| Compound | Space group | Method | Result |
|---|---|---|---|
| triclinic selenium disulphide | P1 | r2SCAN+rVV10 | percent change of axes for 1 percent of volume (a) 0.62; percent change of axes for 1 percent of volume (b) 0.19; percent change of axes for 1 percent of volume (c) 0.27 |
| tetragonal HfNi4P2 | P4_2/mnm | DFT-r2SCAN | percent change of axes for 1 percent of volume (a) 0.38; percent change of axes for 1 percent of volume (c) 0.25 |
| orthorhombic LaNiIn4 | Cmcm | DFT-r2SCAN | percent change of axes for 1 percent of volume (a) 0.30; percent change of axes for 1 percent of volume (b) 0.36; percent change of axes for 1 percent of volume (c) 0.34 |
| trigonal AgIrAsO6 | P-31c | DFT-r2SCAN | percent change of axes for 1 percent of volume (a) 0.07; percent change of axes for 1 percent of volume (c) 0.87 |
| orthorhombic Ti4GeSi7 | I2_12_12_1 | DFT-r2SCAN | percent change of axes for 1 percent of volume (a) 0.41; percent change of axes for 1 percent of volume (b) 0.24; percent change of axes for 1 percent of volume (c) 0.35 |
| HoCo3B2 | P6/mmm | DFT-r2SCAN | percent change of axes for 1 percent of volume (a) 0.32; percent change of axes for 1 percent of volume (c) 0.36 |
| tetragonal MnGeOSe | P4/nmm | r2SCAN+rVV10 | percent change of axes for 1 percent of volume (a) 0.38; percent change of axes for 1 percent of volume (c) 0.24 |
| rhombohedral elemental antimony | - | r2SCAN+rVV10 | percent change of axes for 1 percent of volume (a) 0.14; percent change of axes for 1 percent of volume (c) 0.71 |
| hexagonal SrAg5 | P6/mmm | DFT-r2SCAN | percent change of axes for 1 percent of volume (a) 0.39; percent change of axes for 1 percent of volume (c) 0.22 |
| Be2TeS | I-42d | DFT-r2SCAN | percent change of axes for 1 percent of volume (a) 0.34; percent change of axes for 1 percent of volume (c) 0.32 |
| orthorhombic SrPdIn | Pnma | DFT-r2SCAN | percent change of axes for 1 percent of volume (a) 0.39; percent change of axes for 1 percent of volume (b) 0.31; percent change of axes for 1 percent of volume (c) 0.30 |
| tetragonal hexalithium disilicate | P-42_1m | DFT-r2SCAN | percent change of axes for 1 percent of volume (a) 0.26; percent change of axes for 1 percent of volume (c) 0.48 |
| tetragonal dibarium magnesium disilicate | - | DFT-r2SCAN | percent change of axes for 1 percent of volume (a) 0.32; percent change of axes for 1 percent of volume (c) 0.36 |
| tetragonal tungsten monoboride | - | DFT-r2SCAN | percent change of axes for 1 percent of volume (a) 0.33; percent change of axes for 1 percent of volume (c) 0.33 |
| orthorhombic ZrNbP | Pnma | DFT-r2SCAN | percent change of axes for 1 percent of volume (a) 0.33; percent change of axes for 1 percent of volume (b) 0.33; percent change of axes for 1 percent of volume (c) 0.34 |
| trigonal Sc2Hf3N4 | P-3m1 | DFT-r2SCAN | percent change of axes for 1 percent of volume (a) 0.34; percent change of axes for 1 percent of volume (c) 0.33 |
| orthorhombic Mg2ZnSe2S | Cmc2_1 | DFT-r2SCAN | percent change of axes for 1 percent of volume (a) 0.31; percent change of axes for 1 percent of volume (b) 0.33; percent change of axes for 1 percent of volume (c) 0.35 |
| tetragonal Al2BiAs | I-42d | r2SCAN+rVV10 | percent change of axes for 1 percent of volume (a) 0.34; percent change of axes for 1 percent of volume (c) 0.33 |
| tetragonal Mg2VO4 | I4_1/amd | r2SCAN+U | percent change of axes for 1 percent of volume (a) 0.35; percent change of axes for 1 percent of volume (c) 0.30 |
| monoclinic Ir4Si5 | P2_1/m | DFT-r2SCAN | percent change of axes for 1 percent of volume (a) 0.35; percent change of axes for 1 percent of volume (b) 0.36; percent change of axes for 1 percent of volume (c) 0.30 |
| monoclinic gallium sesquisulfide | Cc | DFT-r2SCAN | percent change of axes for 1 percent of volume (a) 0.44; percent change of axes for 1 percent of volume (b) 0.37; percent change of axes for 1 percent of volume (c) 0.20 |
| rhombohedral hafnium disulphide | R-3m | r2SCAN+rVV10 | percent change of axes for 1 percent of volume (a) 0.11; percent change of axes for 1 percent of volume (c) 0.78 |
| tetragonal Co3GaAl2 | P4/mmm | DFT-r2SCAN | percent change of axes for 1 percent of volume (a) 0.35; percent change of axes for 1 percent of volume (c) 0.29 |
| Ta4CN | C2/m | DFT-r2SCAN | percent change of axes for 1 percent of volume (a) 0.32; percent change of axes for 1 percent of volume (b) 0.35; percent change of axes for 1 percent of volume (c) 0.34 |